Simulation summary

formula	symmetry	system	method	remark	E_form [eV atom⁻¹]
Ca2NH	R-3m	-	GGA-PBEsol	-	-0.88
Al₃GaGe₂O₁₀	Cm, no. 8	-	DFT-LDA	doubtful: it includes the strain energy of another functional's geometry	-2.63
MoAlCu₄	C2, no. 5	-	HSE06 hybrid DFT	doubtful	0.20
Ge2Bi2Se5	P-3m1	sheet, 1 layer	DFT-LDA	doubtful: it includes the strain energy of another functional's geometry	-0.27
CaCdV2O7	C2	-	DFT-LDA	-	-2.58
SrCaAg₂O₄	P-1, no. 2	-	HSE06 hybrid DFT	-	-1.49
TaVSi	P4/nmm, no. 129	-	GGA-PBEsol	-	-0.62
Cu₃Al₂Te₆	R3, no. 146	-	GAM	doubtful: it includes the strain energy of another functional's geometry	0.13
Sc₆Mn₃AlGa₂C₃	C2/m, no. 12	-	r2SCAN meta-GGA	-	-0.50
YbAu3	Pmmn	-	MACE-MPA-0 (machine-learned potential)	-	-0.69
BaMnFeAs₂	I-4m2, no. 119	-	PET-OMat-S (machine-learned potential)	doubtful: it relaxed to a cell whose proportions differ from the given one's by over 8%	-0.56
VSnS₄	P2₁/c, no. 14	-	r2SCAN meta-GGA	doubtful	-0.58
Li₃Ce₂C₄O₁₂F	P6₃/mmc, no. 194	-	GGA-PBEsol	-	-2.18
La₄CuO₇	C2/m, no. 12	-	r2SCAN meta-GGA	-	-3.21
CaLa4Y	P4/mmm	-	GGA-PBEsol	-	0.03
TaAu₂Cu	P4/mmm, no. 123	-	r2SCAN meta-GGA	-	-0.05
La₃BiS₂	P-3m1, no. 164	-	GGA-PBEsol	-	-1.80
Pt₅B₂	C2/c, no. 15	-	r2SCAN meta-GGA	-	-0.22
Al₆B₂N₂As₅P	P1, no. 1	-	PET-OMat-S (machine-learned potential)	-	-0.29
zinc tantalate	P4₂/mnm, no. 136	-	HSE06 hybrid DFT	-	-2.64
SrMg₅SeS₅	P1, no. 1	-	GGA-PBEsol	-	-1.52
Mn3CoFe6Ni6	I4mm	-	HSE06 hybrid DFT	doubtful: it includes the strain energy of another functional's geometry	-0.09
CdHg₃BeSTe₄	Pm, no. 6	-	GGA-PBEsol	-	-0.18
Ni₇Li₅	Pmm2, no. 25	-	GGA-PBEsol	-	0.03
NpAl₄	Imma, no. 74	-	GGA-PBEsol	not the ground state	-0.01
Y₈P₄Te₃Se	Imm2, no. 44	-	GGA-PBEsol	-	-1.69
Zr₂PdAl₃	P6₃/mmc, no. 194	-	PET-OMat-S (machine-learned potential)	-	-0.70
TlAsSe3	P21	-	r2SCAN meta-GGA	doubtful: it includes the strain energy of another functional's geometry	-0.20
CaNiAsN	P4/nmm, no. 129	-	r2SCAN+rVV10	-	-0.80
Ca2ScMoO6	C2/m	-	GGA-PBEsol	-	-2.91
Hf₈Ru₂CoRh	I4/mmm, no. 139	-	GGA-PBEsol	-	-0.43
Cd₂SiGeP₃As	P1, no. 1	-	HSE06 hybrid DFT	-	-0.20